Calculated properties

* InGaZnO4 quenched into the amorphous state at 270 K ps⁻¹, O atom (bonded to 3 In and 1 Zn; to 2 In and 1 Zn without the defect; 3.79 Å from the defect) at interstitial H (charge -1; as a hydroxyl; nearest metals Zn at 2.4 Å, Ga at 2.4 Å, Ga at 2.8 Å, Ga at 3.4 Å and Ga at 3.6 Å): LAK on r2SCAN geometries (remark: such values missed their lab check; a learned potential made the glass; metals trap two of the electrons, and in HSE06 such forms are almost never as stable as charge +1; includes a lasting rearrangement of the glass) quadrupole coupling C_Q of ¹⁷O -1.02 MHz
* amorphous indium gallium zinc oxide with an atomic ratio of In:Ga:Zn = 2:1:1, O atom (bonded to 2 In, 1 Ga and 1 Zn at 1.84 to 2.34 Å), defect-free quenched configuration #1: HSE06 on r2SCAN geometries (remark: such values missed their lab check; a learned potential made the glass) quadrupole coupling C_Q of ¹⁷O 3.08 MHz
* amorphous indium gallium zinc oxide with an atomic ratio of In:Ga:Zn = 1:1:2, O atom (bonded to 2 Ga and 1 Zn at 1.83 to 1.93 Å), defect-free quenched configuration #5: r2SCAN with semicore states (remark: such values missed their lab check; a learned potential made the glass) quadrupole coupling C_Q of ¹⁷O 4.75 MHz
* amorphous indium gallium zinc oxide with an atomic ratio of In:Ga:Zn = 10:1:1, O atom (bonded to 3 In at 2.06 to 2.11 Å) (the lower in coupling of 2 such), defect-free quenched configuration #1: r2SCAN with semicore states (remark: such values missed their lab check; a learned potential made the glass) quadrupole coupling C_Q of ¹⁷O 5.16 MHz